{"compound": "HP3-silicon(IV) sulfide", "method": "r2SCAN", "bulk modulus [GPa]": 30}
{"compound": "InGa₅PBi₅", "space_group": "Pmm2", "method": "PBEsol", "bulk modulus [GPa]": 45}